{"formula": "Ba3Fe2O6", "sg": "I4/mmm", "case": "(001) surface", "xc": "DFT-r2SCAN", "γ_surf [J/m2]": 0.43}